Computed values

Crystal	Case	Theory	CBM depth below vacuum [eV]
SnI2O6F2	sheet	hybrid DFT (HSE06)	3.25